Calculated properties

## Co$_{7}$Al$_{3}$ intermetallic in P4/mmm
r2SCAN results
remark: the magnetic order is undecided
net magnetic moment μ: 0.88 Bohr magnetons per atom

## Sr₂ZnIrO₆ in I4/m
r2SCAN results
shear elastic modulus: 41 GPa
E-modulus: 112 GPa

## TiAsTe(010) surface in Immm
r²SCAN+D4 results
E$_{surf}$: 0.66 J m-2

## Ga2SeS in P-6m2, bands: hse06, direction: fastest, kelvin: 300, field: 20, length: 50, mass: 0.27
ensemble Monte Carlo (on r²SCAN's valleys corrected by HSE06, with an input set by hand) results
remark: with an input chosen by hand
peak electron drift velocity: 0.95 10⁷ cm/s
electric field to reach 90% of the maximum electron drift velocity: 72 kV/cm
electron drift velocity reduction from E$_{peak}$ to 2E_peak: 16 %
electron drift velocity at 20 kV/cm: 0.339 10⁷ cm/s
mean electron energy ⟨E⟩ (F = 20 kV/cm): 0.043 eV
transient electron drift velocity averaged over the initial 50 nm at 20 kV/cm: 0.30 10⁷ cm/s

## TbCdGa intermetallic in P$\bar{6}$2m
r2SCAN results
ΔE$_{f}$: -0.62 eV/atom

## zirconium nitride Zr$_{4}$N$_{5}$ in I4/m, (001) slab
r2SCAN results
E$_{surf}$: 1.26 J m-2

## praseodymium yttrium sulfide PrY$_{3}$S$_{6}$ in P2$_{1}$/m
Boltzmann equation in r²SCAN+rVV10 results
relative coherence contribution to the lattice thermal conductivity at 300 K (BTE, r2SCAN): 5.68 %
r2SCAN Boltzmann-transport lattice thermal conductivity anisotropy (highest/lowest direction) at 300 K: 1.86
lattice thermal conductivity along the least conductive direction at 300 K (BTE, r2SCAN): 2.86 W m-1 K-1
mean phonon Γ/ω at 300 K (r2SCAN BTE): 1.38 %
r²SCAN+rVV10 κ$_{l}$,avg at T = 300 K: 3.98 W m-1 K-1

## Pd5InP in P4/mmm, (101) surface
r2SCAN results
E$_{surf}$: 1.47 J m-2